slab model of the orthorhombic Pca21 Hf0.5Zr0.5O2 (111) surface (free-standing, 5 cation layers), P ∥ c, alt. Hf/Zr planes, O swapped for 2 Cl on both sides, 1× per side per 45 Å²; r2SCAN+rVV10 (remark: not checked against measurements; it may have no barrier to the lower form; only metastable); film-center polar displacement along the bulk polar direction divided by the bulk polar displacement 74 %; in-plane polar displacement of cations relative to anions at the film centre (magnitude) 0.213 Å; cation off-centring towards the positive face, measured relative to the anions at the film centre 0.065 Å
slab model of the orthorhombic Pca21 ZrO2 (100) surface (free-standing, 4 cation layers), polar axis along c, in-plane lattice parameters relaxed, areas refer to the as-cut cell, clean surfaces; r2SCAN+rVV10 (remark: not checked against measurements); film-center polar displacement along the bulk polar direction divided by the bulk polar displacement 63 %; in-plane polar displacement of cations relative to anions at the film centre (magnitude) 0.198 Å; magnitude of the relative cation–anion displacement along the surface normal in the middle of the slab 0.018 Å
a free-standing (100) film of 6 cation layers cut from polar orthorhombic (Pca21) HfO2, polar axis c, with 1 HF taken up on each face per 25 Å² cell; r2SCAN+rVV10 (remark: not checked against measurements); film-center polar displacement along the bulk polar direction divided by the bulk polar displacement 95 %; in-plane polar displacement of cations relative to anions at the film centre (magnitude) 0.273 Å; magnitude of the relative cation–anion displacement along the surface normal in the middle of the slab 0.000 Å